With GGA-PBEsol, we obtain for AlP3 (No. 166) a calculated band gap Eg of 0.00 eV. Calculations on the (11-20) surface of Li2S (P63/mmc) (3.9 Å film) with HSE06@PBE yield a calculated band gap Eg of 3.88 eV. Calculations on the (010) surface of Al3B2P4As (No. 8) (film thickness 7.1 Å) with PBEsol+D3(BJ) yield a calculated band gap Eg of 0.88 eV. Calculations on HfTiNbSi6 (No. 44) with r²SCAN yield a calculated band gap Eg of 0.00 eV. Calculations on WRuNi2 (I-4m2) with HSE03 yield a calculated band gap Eg of 0.00 eV. With r2SCAN+rVV10, we obtain for the (110) surface of FeRhPdZn (No. 216) (film thickness 4.2 Å) a calculated band gap Eg of 0.00 eV. Calculations on a (001) thin film of Y6Ru5Ag (~7 Å thick ({110} of the parent cubic lattice), outermost Ru replaced by Fe) with HISS yield a calculated band gap Eg of 0.00 eV. With TPSSh, we obtain for CdH2F4 (Fddd) a calculated band gap Eg of 6.22 eV. With LDA, we obtain for the (110) surface of Sc5Ru4In (P4/mmm) (6.8 Å film) a calculated band gap Eg of 0.00 eV. Calculations on a (101) thin film of NbIr (about 9 Å thick, with vanadium in place of the outermost niobium) with vdW-DF2 yield a calculated band gap Eg of 0.00 eV. With GGA-PBEsol, we obtain for Nb2W2Mo (No. 42) a calculated band gap Eg of 0.00 eV. Calculations on ordered PtSe1.5Te0.5 (No. 11) with rVV10 yield a calculated band gap Eg of 0.00 eV. Calculations on the (100) surface of LaSc2Rh9 (No. 12) (film thickness 4.2 Å) with vdW-DF3-opt2 yield a calculated band gap Eg of 0.00 eV. With OFR2, we obtain for IrPdSi2 (P21/m) a calculated band gap Eg of 0.00 eV. Calculations on the (110) surface of CaYAuSn (No. 216) (film thickness 7.8 Å) with r²SCAN yield a calculated band gap Eg of 0.00 eV. With DD-r2SCANH, we obtain for CsLiGeF6 (No. 5) a calculated band gap Eg of 12.25 eV. Calculations on the (100) surface of Sc4AsTe3 (No. 139) (film thickness 5.7 Å) with GGA-PBEsol yield a calculated band gap Eg of 0.00 eV. Calculations on ordered Co2VSi0.5Ge1.5 (No. 38) with HISS yield a calculated band gap Eg of 0.00 eV. Calculations on a (100) thin film of dicobalt germanide (Co2Ge) (with a thickness of about 7 Å) with HSE06 yield a calculated band gap Eg of 0.00 eV. Calculations on BaCuPS4 (No. 82) with HISS yield a calculated band gap Eg of 3.88 eV. Calculations on the (10-10) surface of Ti2CuAl3 (No. 194) (film thickness 13.3 Å) with HSE06 yield a calculated band gap Eg of 0.00 eV. Calculations on the (100) surface of ordered Rb0.5Li0.5Br (No. 71) (film thickness 10.7 Å) with PBEsol+D3(BJ) yield a calculated band gap Eg of 3.90 eV. With rVV10, we obtain for a sheet of TlAu3O6 (C2/m) (1 layer) a calculated band gap Eg of 1.54 eV. With HISS, we obtain for the (100) surface of PdNiAu6 (No. 139) (film thickness 10.1 Å) a calculated band gap Eg of 0.00 eV. With HSE06, we obtain for BaMgPdAl (No. 160) a calculated band gap Eg of 0.00 eV. Calculations on Cs2GeCl4Br2 (No. 139) with GGA-PBEsol yield a calculated band gap Eg of 1.45 eV. Calculations on a free-standing 2D crystal of VPdTe4 (No. 8) (1L) with HSE03 yield a calculated band gap Eg of 0.00 eV. Calculations on the (010) surface of Pb2SnS3 (Pmmn) (18.6 Å film) with LDA yield a calculated band gap Eg of 1.02 eV. With HSE06, we obtain for the (110) surface of PdNi2Zn3 (No. 123) (film thickness 7.8 Å) a calculated band gap Eg of 0.00 eV. Calculations on Ir3Zn (No. 187) with HSE06 yield a calculated band gap Eg of 0.00 eV. Calculations on the (100) surface of Rb2MgCl2I2 (No. 139) (film thickness 12.7 Å) with HSE06 yield a calculated band gap Eg of 4.15 eV. With HSE06, we obtain for the (110) surface of Ta3W2Ru (No. 123) (film thickness 6.8 Å) a calculated band gap Eg of 0.00 eV.